trigonal Cd₅ZnTe₆ (space group #156), +2.25% (112̄0) biaxial strain by DFT (LDA) => effective mass of electrons 0.05 m_0
rhombohedral Mn₂PCl (space group #166) by PBE+U (remark: doubtful) => effective mass of electrons 1.21 m_0
MgHfO3 (space group R3m), on the lattice of MgTiO3 by vdW-DF-cx => effective mass of electrons 0.37 m_0
orthorhombic GeSi₂O₆ (space group #21), -2% (100) biaxial strain by DFT-PBEsol => effective mass of electrons 0.55 m_0
LaLuO3 (space group P3m1) by WC => effective mass of electrons 1.15 m_0
monoclinic Bi₂Sb₂Se₃STe₂ (space group #8) by DFT (LDA) => effective mass of electrons 0.13 m_0
tetragonal HO (space group #92) by rSCAN (remark: doubtful) => effective mass of electrons 2.26 m_0
rhombohedral K₆NbAsSe₈ (space group #146) by DFT-PBE => effective mass of electrons 0.63 m_0